DFT results

compound; symmetry; case; functional; remark; Ta-rich equilibrium activation enthalpy of diffusion via V_Ta, with its most stable site as the zero of energy [eV]; equilibrium activation energy for diffusion by the Ta vacancy mechanism, relative to its most stable site (C-rich limit) [eV]
TaC (tantalum(IV) carbide); No. 225; Ni solute, rich conditions defined by equilibrium with the elemental solids or by vacancy formation energies falling to zero, other intermetallic or compound phases disregarded; RPBE on r2SCAN geometries; "the same calculation in r2SCAN missed its lab check; this route is in doubt"; 6.82; 5.85